DFT results

| Crystal | Symmetry | Functional | E_f [eV/atom] |
|---|---|---|---|
| Sr3ScCrO6 | R-3c | r2SCAN+U | -3.19 |
| LaPd3S4 | Pm-3n | r2SCAN meta-GGA | -1.12 |